PET-OMat-S (machine-learned potential) gives In6P3AsSb2 in P3m1 (remark: without LO-TO splitting) an ω_max(Γ) of 295 1/cm.

HSE06 gives trigonal CaZn2Se3 in P3m1 a theoretical E_g of 2.33 eV.

r2SCAN gives trigonal ordered Zr0.5Ti0.5C in P-3m1 (same cell size and shape as ZrTiN2) a mean nearest-neighbor separation of 2.180 angstrom and an average distance from the C site to its 6 nearest neighbors of 2.214 angstrom.

PBEsol+DMFT gives tetragonal Sr2Fe2OSe2F2 in I4/mmm (under an applied pressure of 12 GPa) a largest long-lived d-shell local moment in the paramagnetic state of 3.763 μ_B and a maximum equal-time d-shell moment of 3.797 μ_B.

r2SCAN predicts that orthorhombic InGa3NP2As in Pmm2 has a nearest-neighbor distance averaged over Ga atoms of 2.089 angstrom.

PET-OMat-S (machine-learned potential) predicts that orthorhombic LaPt2Cu in Cmmm has a maximum zone-centre vibrational frequency of the computational cell of 169.3 1/cm.

PET-MAD-S 1.6 (machine-learned potential) gives tetragonal LuScZnIn in I4/mmm (remark: without LO-TO splitting) an ω_max(Γ) of 189 1/cm.

r2SCAN+rVV10 gives Mo3TaSe6Te2 in P2/m (remark: without LO-TO splitting) an ω_max(Γ) of 297 1/cm.

optB88-vdW gives tetragonal ScAu5 in P4/mmm (same cell size and shape as YAu5) a density of states N(E) averaged over approximately E_F ± 0.2 eV of 0.406 states/eV per atom.

LDA gives hexagonal Sr2Ag6Al3Ga in P-6m2 (remark: doubtful) a density of states N(E) averaged over approximately E_F ± 0.4 eV of 0.438 states/eV per atom.

r2SCAN gives triclinic Ca3PbGa4O10 in P1 a mean high-frequency relative permittivity of 4.057 and a directionally averaged long-wavelength refractive index of 2.014.

PBEsol gives Na2PdPtP2S8 in Fmmm (remark: doubtful) a low-frequency dielectric constant of 8.4.

HSE06 gives cubic manganese hexafluorozirconate (+1% biaxial strain parallel to (001), zero out-of-plane strain) (remark: without LO-TO splitting) an ω_max(Γ) of 628 1/cm.

MACE-MPA-0 (machine-learned potential) gives tetragonal KNaMg2As2 in P4mm (remark: without LO-TO splitting) an ω_max(Γ) of 275 1/cm.

PBE0 gives CaPtAs2O8 in C2/m (+2% biaxial strain in the (001) plane) a theoretical min. direct gap of 4.177 eV, a ΔE vs. the undeformed cell of 4.635 meV per atom and a mean biaxial stress (tension positive) of 2.843 GPa.

PBEsol gives MgTiPtCu in F-43m a resistivity ρ at 300 K of 42.4 uOhm cm.

HSEsol predicts that trigonal AlB3P2As2 in P3m1 ((0001) plane strained biaxially by +2%) (remark: doubtful) has a theoretical min. direct gap of 0.763 eV.

GFN1-xTB (tight binding) predicts that orthorhombic ordered Si0.5Ge0.125Sn0.375 in Cmm2 ((001) plane strained biaxially by +4.5%) has a volume of 26.3 Å³ per atom.

r2SCANh gives trigonal Mg2HgCd3S3Te3 in P31m a theoretical E_g of 1.32 eV.

PET-OMat-S (machine-learned potential) predicts that La3MgN in P4/mmm has a formation enthalpy of -0.59 eV atom⁻¹.

HSE06+BSE predicts that tetragonal strontium difluoride in P42/mnm has a binding energy E_b of the lowest-energy direct exciton of 1.776 eV and a n(589 nm) with excitonic effects of 1.511. In experiments on SrF2 (Fm-3m), the refractive index is 1.4316 (high-frequency electronic limit, n infinity).

HSE06 gives tetragonal Ba3Ga2O6 in I4/mmm (same cell size and shape as Ba3In2O6) a theoretical E_g of 1.93 eV.

r2SCAN predicts that rhombohedral In5N2P2As in R3m has a density of states N(E) averaged over approximately E_F ± 0.2 eV of 0.074 states/eV per atom.

HSE06 gives Ca4Bi6O13 in Amm2 a lowest optical-branch frequency at the BZ center (negative for an imaginary mode) of 39.41 1/cm.

SCAN gives tetragonal ordered MgSe0.2Te0.8 in I-4m2 ((001) plane strained biaxially by -3%) a theoretical min. direct gap of 2.717 eV.

DD-RSH-CAM gives monoclinic Ag2Na3H5 in C2/m (same cell size and shape as K2Na3H5) a theoretical E_g of 3.03 eV.

r2SCAN+SOC gives orthorhombic V5Cu in Cmmm a volume of 13.0 Å³ per atom.

PBEsol gives orthorhombic Ge2Si5C in Amm2 a volume of 18.0 Å³ per atom.

r2SCAN gives monoclinic ordered Cs0.2K0.8H in C2/m ((001) plane strained biaxially by -0.5%) a ΔE vs. the undeformed cell of 0.110 meV per atom and a mean biaxial stress (tension positive) of -0.146 GPa.

LDA gives monoclinic Au2Ga2S3Se in C2 a formation enthalpy of -0.41 eV atom⁻¹.

PBEsol gives TiNbAl4 in F-43m (remark: without LO-TO splitting) an ω_max(Γ) of 567 1/cm.

LDA gives tetragonal CaAgYZn in P4mm a mean Fermi velocity ⟨v_F⟩ of 3.910 10⁵ m/s.